{"compound": "gaseous BMe3(OH2)", "system": "name: aquatrimethylboron", "method": "ωB97M-V//ωB97X-D3(BJ)", "remark": "not checked against measurements; spin-contaminated; the ion is at best metastable", "vertical detachment energy (VDE) of the anion as a loosely bound fragment complex [eV]": 3.42}
{"compound": "gaseous HfI(NMe2)", "system": "name: (dimethylamido)iodohafnium", "method": "CCSD(T)//ωB97X-D3(BJ)", "remark": "not checked against measurements; spin-contaminated; probably a little low, as the bonds to iodine come out too short", "negative-ion vertical detachment energy [eV]": 0.92}
{"compound": "gaseous ZrCl(OH)3", "system": "name: chlorotrihydroxozirconium", "method": "PBE0-D3(BJ)//ωB97X-D3(BJ)", "remark": "not checked against measurements; the ion is at best metastable", "negative-ion vertical detachment energy [eV]": 1.48}
{"compound": "gaseous Os(OH)4", "system": "name: tetrahydroxoosmium", "method": "ωB97M-V//ωB97X-D3(BJ)", "remark": "not checked against measurements", "negative-ion vertical detachment energy [eV]": 2.90}
{"compound": "gaseous RhF2(NH2)", "system": "name: amidodifluororhodium", "method": "PBE0-D3(BJ)//ωB97X-D3(BJ)", "remark": "not checked against measurements", "negative-ion vertical detachment energy [eV]": 2.96}
{"compound": "gaseous IrCl3(NH2)", "system": "name: amidotrichloroiridium", "method": "B2GP-PLYP-D3(BJ)//ωB97X-D3(BJ)", "remark": "not checked against measurements; a ground state's spin is unsure", "negative-ion vertical detachment energy [eV]": 4.02}
{"compound": "gaseous Ni(PH3)", "system": "name: (phosphine)nickel", "method": "ωB97M-V//ωB97X-D3(BJ)", "remark": "not checked against measurements", "negative-ion vertical detachment energy [eV]": 0.91}
{"compound": "gaseous ZrH2Cl", "system": "name: chlorodihydridozirconium", "method": "B2GP-PLYP-D3(BJ)//ωB97X-D3(BJ)", "remark": "not checked against measurements; a ground state's spin is unsure", "negative-ion vertical detachment energy [eV]": 1.14}
{"compound": "gaseous AlH(AsH3)", "system": "name: (arsine)hydridoaluminium", "method": "CCSD(T)//ωB97X-D3(BJ)", "remark": "not checked against measurements", "vertical photodetachment energy of the anion in its rearranged form [eV]": 1.42}
{"compound": "gaseous FeI", "system": "name: iron monoiodide", "method": "B2GP-PLYP-D3(BJ)//ωB97X-D3(BJ)", "remark": "not checked against measurements; probably a little low, as the bonds to iodine come out too short", "negative-ion vertical detachment energy [eV]": 1.61}
{"compound": "gaseous MnCp2", "system": "name: bis(cyclopentadienyl)manganese", "method": "ωB97M-V//ωB97X-D3(BJ)", "remark": "not checked against measurements", "negative-ion vertical detachment energy [eV]": 0.48}
{"compound": "gaseous Ni(MeCp)2", "system": "name: bis(methylcyclopentadienyl)nickel", "method": "r2SCAN-D4//ωB97X-D3(BJ)", "remark": "not checked against measurements; the double hybrid and the other functionals disagree", "negative-ion vertical detachment energy [eV]": 1.22}
{"compound": "gaseous CH2OH", "system": "name: hydroxymethyl radical", "method": "B2GP-PLYP-D3(BJ)//ωB97X-D3(BJ)", "remark": "not checked against measurements; the ion is at best metastable", "negative-ion vertical detachment energy [eV]": 0.53}
{"compound": "gaseous SiMeF3", "system": "name: trifluoro(methyl)silane", "method": "CCSD(T)//ωB97X-D3(BJ)", "remark": "not checked against measurements; the ion is at best metastable", "negative-ion vertical detachment energy [eV]": 1.55}
{"compound": "gaseous Sb(NMe2)", "system": "name: (dimethylamido)antimony", "method": "B2GP-PLYP-D3(BJ)//ωB97X-D3(BJ)", "remark": "not checked against measurements", "negative-ion vertical detachment energy [eV]": 0.99}
{"compound": "gaseous HfH2F", "system": "name: fluorodihydridohafnium", "method": "ωB97M-V//ωB97X-D3(BJ)", "remark": "not checked against measurements", "negative-ion vertical detachment energy [eV]": 0.75}